Crystal	Space group	Case	Method	Remark	Result
Sr2ZnS3	Pnma	Zn vacancy	r2SCAN with HSE06 band edges	-	number of unpaired electrons per defect of charge +2 0.00; number of unpaired electrons per defect of charge 0 0.00; number of unpaired electrons per defect of charge -1 1; number of unpaired electrons per defect of charge -2 0.00
Ba2SrWO6	R-3	W on Sr's site	r2SCAN with HSE06 band edges	further charges may be stable	number of unpaired electrons per defect of charge +5 1; number of unpaired electrons per defect of charge +4 0.00; number of unpaired electrons per defect of charge +3 1
Ag2SiSe3	P21/c, #14	point defect As_Se, site 4e at 0.34 0.18 0.02	r2SCAN with HSE06 band edges	-	number of unpaired electrons per defect of charge 0 1; number of unpaired electrons per defect of charge -1 0.00
Ge4Te3Se	R3m, #160	point defect Ni_Ge, site 9b at 0.16 0.84 0.33	r2SCAN+rVV10 with HSE06 band edges	-	number of unpaired electrons per defect of charge 0 2; number of unpaired electrons per defect of charge -2 0.00
Sm2Ti2O5S2	I4/mmm, #139	point defect F_O, site 8g at 0 0.5 0.1	r2SCAN with HSE06 band edges	further charges may be stable	number of unpaired electrons per defect of charge +1 0.00; number of unpaired electrons per defect of charge 0 1
Y2Hf2O5Se2	I4/mmm	Se vacancy	r2SCAN with HSE06 band edges	further charges may be stable	number of unpaired electrons per defect of charge +2 0.00; number of unpaired electrons per defect of charge +1 1; number of unpaired electrons per defect of charge 0 0.00
CaV2O6	C2/m, #12	point defect F_O, site 4i at 0.09 0 0.73	r2SCAN with HSE06 band edges	-	number of unpaired electrons per defect of charge +1 0.00; number of unpaired electrons per defect of charge 0 1; number of unpaired electrons per defect of charge -1 0.00
Y6MoO12	R-3, #148	point defect N_O, site 18f at 0.04 0.18 0.89	r2SCAN with HSE06 band edges	-	number of unpaired electrons per defect of charge +3 2; number of unpaired electrons per defect of charge +2 1; number of unpaired electrons per defect of charge +1 0.00; number of unpaired electrons per defect of charge -1 0.00
SbO(AsO4)	P212121, #19	point defect V_Sb	r2SCAN with HSE06 band edges	-	number of unpaired electrons per defect of charge -3 0.00
perovskite CaSnO3	-	point defect Li_Ca	r2SCAN with HSE06 band edges	-	number of unpaired electrons per defect of charge +2 1; number of unpaired electrons per defect of charge +1 0.00; number of unpaired electrons per defect of charge 0 1; number of unpaired electrons per defect of charge -1 0.00
Mg6SnO8	Fm-3m, #225	point defect N_O, site 24e at 0.24 0 0	r2SCAN with HSE06 band edges	The perfect crystal gains by a distortion that a defect or a carrier set off in another calculation, so it is probably unstable at 0 K, and these numbers are for the undistorted form	number of unpaired electrons per defect of charge +2 3; number of unpaired electrons per defect of charge +1 2; number of unpaired electrons per defect of charge 0 1; number of unpaired electrons per defect of charge -1 0.00
CuCdAlTe3	Cm, #8	point defect In_Cd	r2SCAN+rVV10 with HSE06 band edges	-	number of unpaired electrons per defect of charge +1 0.00; number of unpaired electrons per defect of charge 0 1; number of unpaired electrons per defect of charge -1 0.00